DFT results

At the DFT-HSE06 level, a regular Al-O bond near the interface of Al2O3 on 4H-SiC(0001) (1.3 Å into the amorphous Al2O3 from interface 1, the Si face, (0001), of 4H-SiC against Al2O3, total charge 0, reaction: among the atoms of Al-O + HF, a step that breaks O-H and forms O-H) (remark: one path at one site in one model; a more direct path may be much lower; not checked against measurements) shows an E$_{TS}$ relative to neutral site + HF(g) of 0.42 eV.